| Crystal | Symmetry | System | Functional | Result |
|---|---|---|---|---|
| V3PtN | Pm-3m | - | r²SCAN | unit-cell parameter a 3.915 Å; theoretical density 10.02 g/cm3; nearest-neighbor distance averaged over all atoms 2.120 Å |
| WPt2Cu | P4/mmm | - | r²SCAN | unit-cell parameter a 2.784 Å; c-axis length 7.443 Å; theoretical density 18.36 g/cm3; nearest-neighbor distance averaged over all atoms 2.692 Å |
| Ti3AuN | Pm-3m | - | r²SCAN | unit-cell parameter a 4.116 Å; theoretical density 8.441 g/cm3; nearest-neighbor distance averaged over all atoms 2.229 Å; distance from nitrogen to the closest atom in its first coordination shell 2.058 Å; maximum first-shell bond length around nitrogen 2.058 Å |
| Ag3AlGa2O6 | C2/m | +1% [001] uniaxial strain | r²SCAN | unit-cell parameter a 5.106 Å; cell length b 8.844 Å; c-axis length 6.476 Å; theoretical density 6.950 g/cm3; nearest-neighbor distance averaged over all atoms 1.982 Å; distance from oxygen to the closest atom in its first coordination shell 1.922 Å |